{"compound": "dried a-SiO2 with strained, exposed Si atoms and 1.4 free OH groups per nm²", "system": "surface O atom (bonded to 2 Si, and to Si of the adsorbate; 0.7 Å below the adsorbate-free surface's top heavy atom) beside intact adsorbed Si(nPr)(OMe)3, adsorbed at a surface density of 0.69 × 10¹⁴ per cm²", "method": "PBEsol ΔSCF on r2SCAN+rVV10 geometries", "remark": "its lab check passed, but had no case like this; one small patch, and a learned potential made the glass; the surface is metastable, as it has a lower form", "O 1s binding energy (referenced to the vacuum level of the adsorbate-free surface, calibrated to one measured line) [eV]": 538.39, "ΔBE(O 1s) vs. the substrate peak [eV]": 0.22}
{"compound": "clean NiSi(010) slab (Miller indices referred to the Pnma cell with b shortest)", "system": "O atom (bonded to Ru, and to Si of the surface; one of 3 alike) of intact adsorbed RuO4, adsorbed at a surface density of 0.89 × 10¹⁴ per cm²", "method": "RPBE ΔSCF on r2SCAN+rVV10 geometries", "remark": "its lab check passed, but had no case like this; the thin slab distorts; the surface is metastable, as it has a lower form; partly dissociated, with a bond stretched by over 18%; at best metastable, as a reacted form is lower", "binding energy Eb of the oxygen 1s level with respect to the Fermi energy after calibration to one experimental line [eV]": 529.35}
{"compound": "adsorbate-free Pt(111)", "system": "O atom (in C5MoO5; bonded to C; O-C 1.14 Å; one of 2 alike) of the adsorbed product of the step Mo(CO)6 → Mo(CO)5* + CO*, adsorbed at a surface density of 0.94 × 10¹⁴ per cm²", "method": "r2SCAN ΔSCF on r2SCAN+rVV10 geometries", "remark": "its lab check passed, but had no case like this; the program warned about the relaxation's electronic state; the product may have lower forms", "binding energy Eb of the oxygen 1s level with respect to the Fermi energy after calibration to one experimental line [eV]": 532.02}
{"compound": "amorphous Al2O3 with 7.2 OH groups/nm²", "system": "surface O atom (bonded to H and Al, and to Ti of the adsorbate; 0.7 Å below the adsorbate-free surface's top heavy atom) beside intact adsorbed TiI4, adsorbed at a surface density of 0.90 × 10¹⁴ per cm²", "method": "HSE06 ΔSCF on r2SCAN+rVV10 geometries", "remark": "its lab check passed, but had no case like this; one small patch, and a learned potential made the glass; the surface is metastable, as it has a lower form; partly dissociated, with a bond stretched by over 18%; a bond of the surface opens", "O 1s binding energy (referenced to the vacuum level of the adsorbate-free surface, calibrated to one measured line) [eV]": 536.67, "ΔBE(O 1s) vs. the substrate peak [eV]": 0.68}
{"compound": "amorphous InGaZnO4 with 6.9 OH groups/nm²", "system": "surface O atom (bonded to Ga and In, and to Zn of the adsorbate; 2.2 Å below the adsorbate-free surface's top heavy atom) beside intact adsorbed ZnCl2, adsorbed at a surface density of 0.86 × 10¹⁴ per cm²", "method": "HSE06 ΔSCF on r2SCAN+rVV10 geometries", "remark": "its lab check passed, but had no case like this; one small patch, and a learned potential made the glass; the surface is metastable, as it has a lower form; a bond of the surface opens", "O 1s binding energy (referenced to the vacuum level of the adsorbate-free surface, calibrated to one measured line) [eV]": 535.20, "ΔBE(O 1s) vs. the substrate peak [eV]": 0.66}
{"compound": "hydroxylated m-HfO2(-111) slab with 2.3 singly coordinated and 2.3 bridge-bonded OH groups per nm² of surface", "system": "O atom (in C2H7HfO3; bonded to H and Hf) of the adsorbed product of the step O-Hf(OMe)3* + H2O → O-Hf(OH)(OMe)2* + MeOH (earlier: Hf(OMe)4 monomer binds at O-H and loses OMe as MeOH), adsorbed at a surface density of 0.76 × 10¹⁴ per cm²", "method": "PBEsol ΔSCF on r2SCAN+rVV10 geometries", "remark": "its lab check passed, but had no case like this; the product may have lower forms", "O 1s binding energy (referenced to the vacuum level of the adsorbate-free surface, calibrated to one measured line) [eV]": 537.05, "ΔBE(O 1s) vs. the substrate peak [eV]": 1.71}
{"compound": "bare Mo(110)", "system": "O atom (bonded to C, and to Mo of the surface) of intact adsorbed Mo(CO)6, coverage 0.89 per nm²", "method": "RPBE ΔSCF on r2SCAN+rVV10 geometries", "remark": "its lab check passed, but had no case like this; partly dissociated, with a bond stretched by over 18%", "binding energy Eb of the oxygen 1s level with respect to the Fermi energy after calibration to one experimental line [eV]": 531.06}
{"compound": "hydroxylated m-ZrO2(001) at a bridging OH coverage of 7.5 nm⁻²", "system": "surface O atom (bonded to H and 2 Zr, and to Mo of the adsorbate; 0.1 Å above the adsorbate-free surface's top heavy atom) beside the adsorbed product of the step O-H* + MoO2Cl2 → O-MoO2Cl* + HCl, adsorbed at a surface density of 0.93 × 10¹⁴ per cm²", "method": "PBEsol ΔSCF on r2SCAN+rVV10 geometries", "remark": "its lab check passed, but had no case like this; the product may have lower forms", "O 1s binding energy (referenced to the vacuum level of the adsorbate-free surface, calibrated to one measured line) [eV]": 537.06, "ΔBE(O 1s) vs. the substrate peak [eV]": 1.93}
{"compound": "monoclinic HfO2(001) between Ti3AlC(001) electrodes", "system": "added O atom (bonded to 2 Hf at 2.04 to 2.09 Å and 1 Ti at 2.41 Å; 2.1 Å into the monoclinic HfO2(001) from the electrode's outer plane) at interstitial O (2.1 Å into the monoclinic HfO2(001) from the electrode's outer plane) in a stack", "method": "r2SCAN ΔSCF", "remark": "atoms' shifts narrowly missed their lab check; one small model of the interface; includes a wider rearrangement of the stack; the stack's own moments are left out; the oxide's binding energies are probably too high", "binding energy of the oxygen 1s core level from the Fermi energy, calibrated using one experimental line [eV]": 530.48}
{"compound": "gaseous isopropoxodimethylaluminium (AlMe2(OiPr))", "system": "O atom (bonded to C and Al), gas phase, single molecule", "method": "RPBE ΔSCF on r2SCAN+rVV10 geometries", "remark": "its lab check passed, but lacked some of these elements", "O 1s BE (vs. E_vac, one-point calibration to experiment) [eV]": 536.70, "O 1s core-level shift with respect to O bound to 2 H atoms in gaseous H2O [eV]": -3.20}
{"compound": "bare Si(100) p(2×2) surface with tilted dimers", "system": "O atom (bonded to H and O, and to Si of the surface) of intact adsorbed H2O2, adsorbed at a surface density of 0.85 × 10¹⁴ per cm²", "method": "PBEsol ΔSCF on r2SCAN+rVV10 geometries", "remark": "at best metastable, as a reacted form is lower; less sure, as electrons probably drifted into a level that the hole pulls down", "O 1s binding energy (referenced to the vacuum level of the adsorbate-free surface, calibrated to one measured line) [eV]": 539.37}
{"compound": "amorphous Si3N4 (NH2: 4.3 nm⁻², NH: 4.3 nm⁻²)", "system": "O atom (in C6O6W; bonded to C, and to Si of the surface) of reacted W(CO)6 (inserted into a surface Si-N bond), adsorbed at a surface density of 0.86 × 10¹⁴ per cm²", "method": "PBEsol ΔSCF on r2SCAN+rVV10 geometries", "remark": "its lab check passed, but had no case like this; one small patch, and a learned potential made the glass; the surface is metastable, as it has a lower form; other products may be lower", "O 1s binding energy (referenced to the vacuum level of the adsorbate-free surface, calibrated to one measured line) [eV]": 536.19}
{"compound": "gaseous methanesulfonic acid (MeSO3H)", "system": "O atom (bonded to S; one of 2 alike), gas phase, single molecule", "method": "HSE06 ΔSCF on r2SCAN+rVV10 geometries", "O 1s BE (vs. E_vac, one-point calibration to experiment) [eV]": 538.40, "O 1s core-level shift with respect to O bound to 2 H atoms in gaseous H2O [eV]": -1.50}
{"compound": "(0001) face of wurtzite-structure ZnO after hydroxylation, carrying 5.6 OH bridges per nm²", "system": "O atom (in C2H5O3Zn; bonded to C and O) of the adsorbed product of the step O-ZnEt* + O3 → O-Zn(OOOEt)* (earlier: ZnEt2 binds at O-H and loses Et as C2H6), adsorbed at a surface density of 0.92 × 10¹⁴ per cm²", "method": "PBEsol ΔSCF on r2SCAN+rVV10 geometries", "remark": "its lab check passed, but had no case like this; the slab has an unscreened polarization field; the slab's own field lowers the top's lines by roughly 0.2 eV against the substrate's; the product may have lower forms; less sure, as electrons probably drifted into a level that the hole pulls down", "O 1s binding energy (referenced to the vacuum level of the adsorbate-free surface, calibrated to one measured line) [eV]": 536.45, "ΔBE(O 1s) vs. the substrate peak [eV]": 2.93}
{"compound": "monoclinic HfO2(010) between TiN(001) electrodes with 3.7 more O per nm²", "system": "added O atom (bonded to 6 Ti at 2.17 to 2.22 Å; 4.2 Å into the electrode from the electrode's outer plane) at O on N's site (4.2 Å into the electrode from the electrode's outer plane) in a stack", "method": "r2SCAN ΔSCF", "remark": "atoms' shifts narrowly missed their lab check; one small model of the interface", "binding energy of the oxygen 1s core level from the Fermi energy, calibrated using one experimental line [eV]": 531.38}
{"compound": "clean, distorted cubic TaN(100) surface", "system": "O atom (bonded to Ta of the surface) of reacted O3 (split into 3 × O (on Ta)), adsorbed at a surface density of 0.65 × 10¹⁴ per cm²", "method": "PBEsol ΔSCF on r2SCAN+rVV10 geometries", "remark": "its lab check passed, but had no case like this; the thin slab distorts; the surface is metastable, as it has a lower form; the slab is probably too thin, so it may be 0.4 eV off; other products may be lower", "binding energy Eb of the oxygen 1s level with respect to the Fermi energy after calibration to one experimental line [eV]": 530.00}